Simulation summary

La4CNCl2 [No. 10]
functional: r²SCAN
first-neighbor distance r(La–N): 2.58 Å
first-neighbor distance r(La–C): 2.61 Å
first-neighbor distance r(La–Cl): 3.13 Å

BaKAsS4 [No. 11]
functional: r2SCAN+rVV10
first-neighbor distance r(As–S): 2.15 Å
first-neighbor distance r(Ba–S): 3.13 Å
first-neighbor distance r(K–S): 3.24 Å

CaHf2ZrN4 [Imma]
functional: r²SCAN
first-neighbor distance r(Hf–N): 2.22 Å
first-neighbor distance r(Zr–N): 2.33 Å
first-neighbor distance r(Ca–N): 2.37 Å

PtBa2Ge3 [No. 69]
functional: r²SCAN
first-neighbor distance r(Pt–Ge): 2.47 Å
first-neighbor distance r(Ba–Ge): 3.51 Å

RbCr3Te5 [C2/m]
functional: r2SCAN+rVV10
first-neighbor distance r(Cr–Te): 2.69 Å
first-neighbor distance r(Rb–Te): 3.64 Å

C20H32CoN10O8 [No. 2]
functional: r2SCAN+rVV10
first-neighbor distance r(O–H): 0.98 Å
first-neighbor distance r(C–H): 1.08 Å
first-neighbor distance r(O–N): 1.25 Å
first-neighbor distance r(C–N): 1.32 Å
first-neighbor distance r(Co–N): 2.09 Å

CuPd5Ni2 [No. 139]
functional: r²SCAN
first-neighbor distance r(Ni–Pd): 2.62 Å
first-neighbor distance r(Pd–Cu): 2.62 Å
closest Pd–Pd contact distance: 2.62 Å

Pr(ClO3)3·2H2O [No. 19]
functional: r2SCAN+rVV10
first-neighbor distance r(H–O): 0.97 Å
first-neighbor distance r(Cl–O): 1.47 Å
first-neighbor distance r(Pr–O): 2.46 Å

C22H18N2O4 [No. 2]
functional: r2SCAN+rVV10
first-neighbor distance r(H–O): 1.06 Å
first-neighbor distance r(C–H): 1.08 Å
first-neighbor distance r(C–O): 1.23 Å
first-neighbor distance r(C–N): 1.32 Å
closest C–C contact distance: 1.33 Å

TiPd4Pt3 [Immm]
functional: r²SCAN
closest Pt–Pt contact distance: 2.70 Å
first-neighbor distance r(Ti–Pd): 2.72 Å
first-neighbor distance r(Ti–Pt): 2.72 Å
closest Pd–Pd contact distance: 2.77 Å

Tl2VTe3O12 [R-3m]
functional: r²SCAN
first-neighbor distance r(Te–O): 1.88 Å
first-neighbor distance r(V–O): 1.91 Å
first-neighbor distance r(Tl–O): 2.99 Å

In3PtIrY3 [No. 174]
functional: r²SCAN
first-neighbor distance r(Y–Ir): 2.89 Å
first-neighbor distance r(Y–Pt): 2.97 Å
first-neighbor distance r(Ir–In): 3.00 Å

AuAg4Se2 [No. 9]
functional: r²SCAN
first-neighbor distance r(Au–Se): 2.59 Å
first-neighbor distance r(Ag–Se): 2.61 Å

In2Ta2NbS6 [R32]
functional: r²SCAN
first-neighbor distance r(Ta–S): 2.47 Å
first-neighbor distance r(Nb–S): 2.50 Å
first-neighbor distance r(In–S): 2.84 Å

La3Ba5Te8 [No. 166]
functional: r2SCAN+rVV10
first-neighbor distance r(La–Te): 3.28 Å
first-neighbor distance r(Ba–Te): 3.39 Å

AlIrNiHf [No. 216]
functional: r²SCAN
first-neighbor distance r(Hf–Ir): 2.68 Å
first-neighbor distance r(Hf–Ni): 2.68 Å
first-neighbor distance r(Ni–Al): 2.68 Å

PuNaK2F6 [No. 14]
functional: r²SCAN
first-neighbor distance r(Pu–F): 2.27 Å
first-neighbor distance r(Na–F): 2.31 Å
first-neighbor distance r(K–F): 2.64 Å

NbTi2B4 [No. 71]
functional: r²SCAN
closest B–B contact distance: 1.79 Å
first-neighbor distance r(Ti–B): 2.33 Å
first-neighbor distance r(Nb–B): 2.43 Å

LaSrGe2 [No. 26]
functional: r²SCAN
closest Ge–Ge contact distance: 2.64 Å
first-neighbor distance r(La–Ge): 3.21 Å
first-neighbor distance r(Sr–Ge): 3.21 Å

Cs3Pu2Cl8 [P-1]
functional: r2SCAN+U
first-neighbor distance r(Pu–Cl): 2.76 Å
first-neighbor distance r(Cs–Cl): 3.38 Å

ZrCrCuS4 [No. 3]
functional: r²SCAN
first-neighbor distance r(Cu–S): 2.34 Å
first-neighbor distance r(Cr–S): 2.41 Å
first-neighbor distance r(Zr–S): 2.51 Å

Sr3AtO7 [Cm]
functional: r²SCAN
first-neighbor distance r(At–O): 2.00 Å
first-neighbor distance r(Sr–O): 2.36 Å

Al2WTa [No. 6]
functional: r²SCAN
closest Al–Al contact distance: 2.67 Å
first-neighbor distance r(Ta–Al): 2.67 Å
first-neighbor distance r(W–Al): 2.68 Å

ZrSrF6 [No. 225]
functional: r²SCAN
first-neighbor distance r(Zr–F): 2.02 Å
first-neighbor distance r(Sr–F): 2.42 Å